According to r²SCAN+rVV10 shifted to the HSE06 gap, C14H28CuN2O12S2 (P-1) has a lowest photon energy with direct absorption coefficient α_dir ≥ 1 μm⁻¹ of 4.39 eV, a calculated excess of the optical onset over the energy gap of 0.88 eV, a lowest photon energy with direct absorption coefficient α_dir ≥ 10 μm⁻¹ of 6.38 eV, a linear absorption coefficient (direct transitions, 589 nm) of 0.00 per μm and an ideal solar cell efficiency η (thickness L = 0.5 μm, direct absorption) of 0.3 %.
According to r²SCAN shifted to the HSE06 gap, monoclinic Ca3F8K2 (C2/m) has a lowest photon energy with direct absorption coefficient α_dir ≥ 1 μm⁻¹ of 8.66 eV, a calculated excess of the optical onset over the energy gap of 0.13 eV, a lowest photon energy with direct absorption coefficient α_dir ≥ 10 μm⁻¹ of 9.39 eV, a linear absorption coefficient (direct transitions, 589 nm) of 0.00 per μm and an ideal solar cell efficiency η (thickness L = 0.5 μm, direct absorption) of 0.0 %.